r2SCAN+rVV10 run on orthorhombic CsAg2VSeS3 (space group Pna2_1) finished: average volume per atom = 27 A^3/atom
r2SCAN+rVV10 run on Ta3Pd6Hg2 (space group Immm) finished: ρ = 14.21 g/cc, E_hull (compound itself excluded from the hull) = 22 meV/atom, cohesive energy per atom = 5.19 eV/atom, DOS(EF) = 0.51 per eV per atom
r2SCAN run on monoclinic K8Zn4Ge4O15(O2) (space group P2_1) finished: ρ = 3.77 g/cc, E_hull (compound itself excluded from the hull) = 28 meV/atom, cohesive energy per atom = 4.12 eV/atom
HSE06 run on orthorhombic Mg2InPSe2 (space group Imm2) finished: computed min. direct gap = 2.65 eV
HSEsol run on monoclinic Hf2TiO6 (space group C2/c) finished: formation energy from the elements = -3.5 eV/atom
r2SCAN run on Ba23HgSb8(BO3)8 (space group P3m1) finished: ρ = 5.04 g/cc, E_hull (compound itself excluded from the hull) = 42 meV/atom, cohesive energy per atom = 5.36 eV/atom
HSE06 run on SrCa2AlO4F (space group I4/mcm) finished: computed band gap = 6.5 eV
PBEsol run on Rh5Pd2 (space group R-3m) finished: ρ = 12.51 g/cc, E_hull (compound itself excluded from the hull) = 19 meV/atom, DOS(EF) = 1.55 per eV per atom
r2SCAN run on rhombohedral Sc2Ti6WN9(01-12) (space group R3m) finished: surface energy per unit area = 1.4 J m⁻²
r2SCAN run on YNb3O6 (space group R-3) finished: bulk modulus = 120 GPa
r2SCAN+rVV10 run on tetragonal Cs3AgSn4 (space group P-4m2) finished: bulk modulus = 15 GPa
r2SCAN run on monoclinic NdTaO4(010) (space group C2/c) (remark: 4f levels left out) finished: E_vac − E_VBM = 7.4 eV
r2SCAN run on monoclinic Sr5LaV2O7N3(102) (space group P2_1) finished: adsorption energy of intact H2 (r²SCAN) = -0.16 eV
r2SCAN run on trigonal MgTi2CN2 (space group P-3m1) finished: magnetization M = 0.0 μ_B/atom
r2SCAN run on orthorhombic MoGeSi(100) (space group Pnma) finished: surface energy per unit area = 2.2 J m⁻²
r2SCAN+rVV10 run on monoclinic AgIrTe4 (space group P2/m) finished: average volume per atom = 26 A^3/atom
r2SCAN run on monoclinic CsNa2Lu7O12 (space group C2/m) finished: shear modulus G = 25 GPa, Young's modulus of elasticity = 66 GPa
the study of adsorption in HSE06+D4 (starting from r2SCAN's structures) run on orthorhombic AgBi5Ta4O18(100) (space group Pmc2_1), slab: large finished: HSE06-D4 adsorption energy of CO = -0.98 eV
r2SCAN run on cubic Cs2NaAcH6 (space group Fm-3m) finished: average volume per atom = 23 A^3/atom
r2SCAN run on tetragonal HfAl2Si(110) (space group I4/mmm) finished: work function Φ = 4.0 eV
r2SCAN+rVV10 run on triclinic CdIn30TcSe40S8 (space group P1) finished: ρ = 5.88 g/cc
r2SCAN+U run on rhombohedral Na3Mo4O12 (space group R-3) finished: ρ = 3.93 g/cc, E_hull (compound itself excluded from the hull) = 42 meV/atom
HSE06 run on orthorhombic Ca2CdO3 (space group Immm) finished: computed band gap = 3.6 eV
r2SCAN+U, scaled to measurement run on Na7Mg8Au7HfSn3Sb2O28 (space group P1), ion: Mn2+ finished: Mn²⁺ emission energy (r2SCAN+U) = 1.65 eV